Calculated properties

Compound & Case & Functional & Remark & Energy of the non-flat (heaped or upright) geometry referenced to the flat-lying geometry [eV] \\
\hline
Bi_4 supported on CH$_{3}$-passivated Si(111), every top-layer Si atom capped by a single CH$_{3}$ & unreacted with the surface & rev-vdW-DF2 & the same calculation in r2SCAN+rVV10 missed its lab check & -1.68 \\